DFT results

Crystal & Symmetry & Method & Modulus of elasticity in shear [GPa] & Tensile modulus [GPa] \\
\hline
Si$_3$C & P$\bar{4}$m2, #115 & r2SCAN & 96 & 231 \\